Calculated properties

## monoclinic Ga2NP (space group Cm), neutral P-on-Ga antisite defect (P_Ga) (site 3 of 4), supercell of 32 atoms
WC results
calculated gap between the highest occupied and lowest unoccupied levels: 0.000 eV

## rhombohedral CaMgTi2O6 (space group R3), Mg-site Cu (Cu_Mg), 1 out of 4
DFT-HSE06 results
calculated gap between the highest occupied and lowest unoccupied levels: 2.907 eV
net μ_spin per cell: 1 Bohr magnetons
maximum atom-resolved spin moment: 0.799 Bohr magnetons

## orthorhombic Ag2FeGeSe4 (space group Pmn2_1), neutral missing Se atom (v_Se) (site 3 of 3), supercell of 32 atoms
TM results
calculated gap between the highest occupied and lowest unoccupied levels: 0.049 eV

## Li2FeSiO4 (space group Pmn21)
r2SCAN0 results
calculated gap between the highest occupied and lowest unoccupied levels: 4.556 eV
maximum atom-resolved spin moment: 3.507 Bohr magnetons

## Cd2SPo (space group I-42d), Bi substituting for Po, 1 in 8
DFT-PBEsol results
calculated gap between the highest occupied and lowest unoccupied levels: 0.000 eV

## atokite (Pd3Sn), Pd-site Ni (Ni_Pd), x_Ni = 8.33%
vdW-DF3-opt2 results
calculated gap between the highest occupied and lowest unoccupied levels: 0.000 eV

## trigonal ScInGaN3 (space group P-3m1), N-site Si (Si_N) (next to 3 Ga and 3 In), 1 out of 24
DFT-r2SCAN results
calculated gap between the highest occupied and lowest unoccupied levels: 0.000 eV

## orthorhombic BaPbSn2O6 (space group Pmm2), neutral missing O atom (v_O) (site 4 of 4), supercell of 40 atoms
DFT-HSE06 results
calculated gap between the highest occupied and lowest unoccupied levels: 1.347 eV

## tetragonal ordered HgS0.5Te0.5 (space group I-42d), neutral Te-on-Hg antisite defect (Te_Hg), supercell of 32 atoms
DFT-PBEsol results
remark: doubtful: the moment doesn't fit the electron count, so bands are partly filled on this k-mesh
calculated gap between the highest occupied and lowest unoccupied levels: 0.000 eV

## rhombohedral InMn2GaO6 (space group R3)
PBE0-1/3 results
calculated gap between the highest occupied and lowest unoccupied levels: 2.845 eV
maximum atom-resolved spin moment: 4.309 Bohr magnetons

## monoclinic In8PAs3Sb4 (space group Pm)
DFT-HSE06 results
calculated gap between the highest occupied and lowest unoccupied levels: 0.051 eV

## cubic Li2MgSi (space group F-43m)
vdW-DF-cx results
calculated gap between the highest occupied and lowest unoccupied levels: 0.110 eV

## rhombohedral NaLiSn2Br6 (space group R3), neutral Na-on-Sn antisite defect (Na_Sn) (site 1 of 2), supercell of 30 atoms
LC-ωPBE results
calculated gap between the highest occupied and lowest unoccupied levels: 4.127 eV
maximum atom-resolved spin moment: 0.274 Bohr magnetons

## ordered inverse spinel Zn2TiO4, Zn-site P (P_Zn) (4-fold site), 1 out of 8
PBEsol+U results
calculated gap between the highest occupied and lowest unoccupied levels: 0.819 eV

## orthorhombic Ga6AlAs7 (space group Imm2), As-site Ge (Ge_As) (site 2 of 4), 1 out of 14
DFT (LDA) results
calculated gap between the highest occupied and lowest unoccupied levels: 0.000 eV

## 1T-TiS2, S-site Br (Br_S), x_Br = 25%
DFT (LDA) results
calculated gap between the highest occupied and lowest unoccupied levels: 0.000 eV

## cinnabar (HgS) (space group P3_221), Hg-site Si (Si_Hg), 1 out of 12
rVV10 results
calculated gap between the highest occupied and lowest unoccupied levels: 0.167 eV

## Mg2Cd4S3Se3 (space group P2/m), neutral F interstitial, 24-atom cell
mBEEF results
calculated gap between the highest occupied and lowest unoccupied levels: 0.028 eV

## tetragonal Hg2SnGeAs4 (space group I-4)
DFT (LDA) results
calculated gap between the highest occupied and lowest unoccupied levels: 0.016 eV

## orthorhombic Ta2Nb6AsP7 (space group Amm2), Nb-site Mo (Mo_Nb) (site 4 of 4), 1 out of 12
DFT-HSE06 results
calculated gap between the highest occupied and lowest unoccupied levels: 0.000 eV

## CuBC4N4 (space group P-43m), Al substituting for N, 1 in 16
DFT-PBEsol results
calculated gap between the highest occupied and lowest unoccupied levels: 1.138 eV

## monoclinic ordered Sc0.5Al0.5N (space group P2/m), neutral missing N atom (v_N) (site 3 of 4), supercell of 24 atoms
DFT (LDA) results
calculated gap between the highest occupied and lowest unoccupied levels: 0.000 eV

## hexagonal BaAgBi (space group P6_3/mmc), Ba-site La (La_Ba), 1 out of 8
r2SCAN+D3(BJ) results
calculated gap between the highest occupied and lowest unoccupied levels: 0.000 eV

## trigonal BaRhSbO6 (space group P312), Rh-site Os (Os_Rh), 1 out of 6
DFT-r2SCAN results
calculated gap between the highest occupied and lowest unoccupied levels: 0.000 eV

## FeTa2O6 (space group C2/m), neutral O vacancy (next to 1 Ta), 36-atom cell
DFT-HSE06 results
calculated gap between the highest occupied and lowest unoccupied levels: 1.092 eV
net μ_spin per cell: 14 Bohr magnetons
maximum atom-resolved spin moment: 3.536 Bohr magnetons

## tetragonal CdFe2O4 (space group I4_1/amd), neutral missing Cd atom (v_Cd), supercell of 28 atoms
DFT-PBEsol results
calculated gap between the highest occupied and lowest unoccupied levels: 0.000 eV

## rhombohedral LaGaO3 (space group R-3c), O-site P (P_O), x_P = 4.17%
DFT-r2SCAN results
remark: doubtful
calculated gap between the highest occupied and lowest unoccupied levels: 0.549 eV

## orthorhombic CsGaBr4 (space group Pnma), neutral missing Ga atom (v_Ga), supercell of 24 atoms
DFT-HSE06 results
calculated gap between the highest occupied and lowest unoccupied levels: 1.695 eV
net μ_spin per cell: 1 Bohr magnetons
maximum atom-resolved spin moment: 0.428 Bohr magnetons

## Cs4HBr3 (space group Cmmm), Te substituting for Br (site 1 of 2), 8.33% Te
DD-RSH-CAM results
calculated gap between the highest occupied and lowest unoccupied levels: 3.148 eV
net μ_spin per cell: 1 Bohr magnetons
maximum atom-resolved spin moment: 0.593 Bohr magnetons

## ZnIn2GeN4 (space group I-42m), Au substituting for Zn, 1 in 4
TM results
calculated gap between the highest occupied and lowest unoccupied levels: 0.000 eV

## monoclinic Cd2Sn3ZnO6 (space group Cm)
r2SCAN0 results
calculated gap between the highest occupied and lowest unoccupied levels: 1.368 eV

## Ti4SnTe8 (space group R-3m), Se substituting for Te (4-fold site), 1 in 16
DFT-r2SCAN results
calculated gap between the highest occupied and lowest unoccupied levels: 0.000 eV